Simulation summary

HSE06 ΔSCF on r2SCAN+rVV10 geometries run on NH2/H-terminated Si(100)-(2×1) (one of each per dimer, all NH2 on the same side of the dimer row), surface Si atom (bonded to H and 2 Si, and to C of the adsorbate; 1.6 Å below the adsorbate-free surface's top heavy atom) beside reacted acetylacetone (enol) (inserted into a surface Si-Si bond), at a coverage of 0.85/nm² (remark: other products may be lower) finished: core-level Si 2p3/2 binding energy (from the vacuum level of the adsorbate-free surface, calibrated to one measured line) = 103.90 eV, core-level Si 2p3/2 binding-energy shift (relative to the substrate's own line) = 0.54 eV
PBEsol ΔSCF on r2SCAN+rVV10 geometries run on non-crystalline SiO2 carrying 4.1 OH per nm² of surface, Si atom (in a molecule with no bond to the surface; bonded to N and 3 C) of intact adsorbed trimethyl(pyrrolidino)silane, at a coverage of 0.69/nm² (remark: its lab check passed, but had no case like this; one small patch, and a learned potential made the glass; the surface is metastable, as it has a lower form; at best metastable, as a reacted form is lower) finished: core-level Si 2p3/2 binding energy (from the vacuum level of the adsorbate-free surface, calibrated to one measured line) = 106.34 eV, core-level Si 2p3/2 binding-energy shift (relative to the substrate's own line) = -2.25 eV